Crystal; Space group; Case; Theory; Drude plasma energy ħω_p [eV]
TlSr2Ba2; I4/mmm; -; r²SCAN, from the optical spectrum; 2.34
CaTeBrF; P21/m; -; r²SCAN+rVV10, from the optical spectrum; 2.42
Rh2CaSi2; I4/mmm; -; r²SCAN+rVV10, from the optical spectrum; 4.63
ordered Mg0.6Hg0.4; P4/mbm; wavelength: 250, thickness: 10; PBE, from the optical spectrum; 7.07